Calculated properties

cubic FeAu7 (No. 225) by r2SCAN => net magnetization 0.0 μ_B/atom